DFT results

Q: What does r2SCAN meta-GGA give for Vac_Ga^{0} in ordered In0.5Ga0.5S (No. 186) (32-atom host supercell) (remark: doubtful: the moment doesn't fit the electron count, so bands are partly filled on this k-mesh)?
A: The total magnetic moment per cell is 0.600 Bohr magnetons and the maximum spin magnetic moment on a single atom is 0.060 Bohr magnetons.

Task: estimate the BEEF-vdW result for the (110) surface of Sc5PdGa4 (P4/mmm) (4.7 Å film) (remark: doubtful: it includes the strain energy of another functional's geometry).
Answer: γ_surf 1.23 J/m²

Task: estimate the optPBE-vdW result for V substituting for Ti in TiPd2Zn (I4/mmm) (1 in 8) (remark: doubtful: the average over energy may be far from the value at the Fermi level itself, and can even change the other way).
Answer: D(E) averaged from about 0.4 eV below to about 0.4 eV above E_F 0.723 states/eV per atom

Task: estimate the DFT (PBEsol) result for I_Se (next to 3 Cu and 1 Ti) in TiCu6GeSe8 (No. 119) (1 out of 16).
Answer: D(E) averaged from about 0.4 eV below to about 0.4 eV above E_F 0.460 states/eV per atom

Q: What does MS0 give for a sheet of Mo5S3Se7 (Cm) (2 layers)?
A: The calculated electronic band gap is 1.29 eV.

Q: What does r2SCAN meta-GGA give for a LaYAgCu(110) slab (No. 216) (5.1 Å thick layer)?
A: The average nearest-neighbor distance ⟨d_NN⟩ is 2.822 angstrom, the distance between the top and bottom atomic planes of the slab is 3.217 angstrom and the minimum interatomic distance is 2.767 angstrom.

Q: What does DFT-LDA give for a (10-10) film of Ca2MgIn6 (about 11 Å thick (on the ordered crystal's own axes), with Al for the outermost In)?
A: The D(E) averaged from about 0.2 eV below to about 0.2 eV above E_F is 0.406 states/eV per atom.

Q: What does HSE06 hybrid DFT give for NaYSSe (No. 160)?
A: The enthalpy of formation is -2.00 eV/atom.

Task: estimate the sX-LDA result for Cr_Pt (next to 6 Se) in Pt4S4Se3Te (No. 156) (1 out of 12).
Answer: total magnetic moment per cell 2.615 Bohr magnetons and maximum spin magnetic moment on a single atom 3.609 Bohr magnetons

Task: estimate the r2SCAN meta-GGA result for Ba3Hf3AsP5 (Cm).
Answer: average volume per atom 24.9 Å^3/atom

Q: What does r2SCAN meta-GGA give for a MgCd3Se3Te(11-20) slab (No. 156) (8.7 Å thick layer)?
A: The EA is 3.87 eV.

Task: estimate the PET-OMAD-S (machine-learned potential) result for CaPd2SiP (No. 107).
Answer: bulk modulus B_0 116 GPa

Task: estimate the r2SCAN meta-GGA result for a neutral Rh interstitial in LiRhSe2 (P-3m1) (36-atom cell, from the pure elements).
Answer: energy of formation 2.32 eV

Task: estimate the revTPSS result for a neutral Bi-on-Ag antisite in PtAgBi6 (R-3) (32-atom cell, from the pure elements) (remark: doubtful: it includes the strain energy of another functional's geometry).
Answer: energy of formation -0.11 eV

Task: estimate the HSE06 hybrid DFT result for a Sc2HfCu(110) slab (No. 123) (8.9 Å thick layer) (remark: doubtful: it includes the strain energy of another functional's geometry).
Answer: γ_surf 1.32 J/m²

Task: estimate the r2SCAN meta-GGA result for P_i^{0} in Ga4Al3P3As4 (No. 160) (42-atom supercell, elemental reference states).
Answer: energy of formation 3.22 eV